Computed values

| Crystal | Symmetry | Theory | Result |
|---|---|---|---|
| Ti<sub>6</sub>Nb<sub>2</sub>Al | C2/m, no. 12 | r2SCAN | 400–700 nm absorption cross section per volume of a sphere in water in the small-particle limit 13 μm²/μm³; 700–1350 nm absorption cross section per volume of a sphere in water in the small-particle limit 4.1 μm²/μm³ |
| C16H6CoN10 | P21/c | r²SCAN+rVV10 | V<sub>zz</sub>(Co) 11.8 ×10²¹ V/m²; quadrupole asymmetry parameter for cobalt 0.50; Co NQCC (absolute value) 120 MHz; highest Co NQR frequency 25.0 MHz |